Computed values

[r²SCAN] Co1 Cu3 In6 [P3m1, No. 156], Cu_i×, 30-atom cell, from the pure elements: E_f = 0.99 eV
[PET-OMAD-S (machine-learned potential)] Sc3Zn2Ga [P-3m1], neutral N interstitial, 36-atom cell, from the pure elements: E_f = -1.98 eV